| Crystal | Symmetry | Case | Functional | Number of Ag atoms inserted per formula unit |
|---|---|---|---|---|
| GaCuOS | P2$_{1}$/c | element: Ag | the filling of voids (a learned potential's choice of filling) | 1 |